Simulation summary

ZrSiC2 (11-20) [P3m1] (film thickness 8.2 Å) was studied in PBEsol (remark: doubtful: the cells may differ in a second way, such as a distortion that only some of them made, so their differences needn't come from the stated change), where its VBM depth below vacuum equals 3.58 eV.
A 2D sheet of SnGeSe2 [Pmc2_1] (thickness of 2 layers) was studied in LDA (remark: doubtful), where its electron affinity (EA) equals 4.29 eV.